PBEsol predicts that Ni3InGe2 (nickel indium germanide) (No. 191) (compare: mixture) has a volume calculated with the PBEsol functional of 14.57 Å^3/atom and an E_f (PBEsol) of -0.332 eV atom⁻¹.

PBEsol predicts that Ni5O4S (No. 194) (compare: mixture) has a volume calculated with the PBEsol functional of 9.44 Å^3/atom, an E_f (PBEsol) of -0.538 eV atom⁻¹ and a PBEsol max. site moment of 1.29 μB.

PBEsol predicts that Sc2Mg6N (scandium magnesium nitride) (No. 164) (compare: mixture) has a volume calculated with the PBEsol functional of 20.20 Å^3/atom and an E_f (PBEsol) of -0.480 eV atom⁻¹.

PBEsol gives Si13C14P (No. 146) (compare: mixture) a volume calculated with the PBEsol functional of 10.24 Å^3/atom and an E_f (PBEsol) of -0.216 eV atom⁻¹.